Calculated properties

## Mn2F3 [F-43m]
HSE06 results
largest local moment: 4.00 Bohr magnetons
saturation magnetization: 0.00 T
energy of the lowest non-ferromagnetic order relative to the ferromagnetic state: -74 meV per magnetic atom

## TiMn2GeC [#63]
r2SCAN results
largest local moment: 2.71 Bohr magnetons
saturation magnetization: 1.01 T
absolute value of the spin polarization at EF: 8 %
energy of the lowest non-ferromagnetic order relative to the ferromagnetic state: 6 meV per magnetic atom

## Fe2P3O10Cl [#5]
r2SCAN results
largest local moment: 3.79 Bohr magnetons
saturation magnetization: 0.00 T
energy of the lowest non-ferromagnetic order relative to the ferromagnetic state: -28 meV per magnetic atom

## MnF3 [#19]
r2SCAN+U results
largest local moment: 3.28 Bohr magnetons
saturation magnetization: 0.93 T
energy of the lowest non-ferromagnetic order relative to the ferromagnetic state: 6 meV per magnetic atom
expt.: MnF3 (monoclinic, C2/c): ordered moment = 4 μB (for Mn, neutron diffraction)

## PdC [#143]
r2SCAN+rVV10 results
remark: the magnetic order is undecided
largest local moment: 0.48 Bohr magnetons
saturation magnetization: 0.17 T
absolute value of the spin polarization at EF: 73 %
energy of the lowest non-ferromagnetic order relative to the ferromagnetic state: 0.0 meV per magnetic atom

## HfZr2C [#8]
r2SCAN results
remark: the magnetic order is undecided
largest local moment: 0.06 Bohr magnetons
saturation magnetization: 0.00 T
absolute value of the spin polarization at EF: 1 %
energy of the lowest non-ferromagnetic order relative to the ferromagnetic state: 2 meV per magnetic atom

## VMo3Se8 [#187]
r2SCAN+rVV10 results
remark: the magnetic order is undecided
largest local moment: 1.03 Bohr magnetons
saturation magnetization: 0.05 T
absolute value of the spin polarization at EF: 44 %
energy of the lowest non-ferromagnetic order relative to the ferromagnetic state: 0.0 meV per magnetic atom

## LiCuMn3Se4 [#215]
r2SCAN results
largest local moment: 4.25 Bohr magnetons
saturation magnetization: 0.00 T
energy of the lowest non-ferromagnetic order relative to the ferromagnetic state: -110 meV per magnetic atom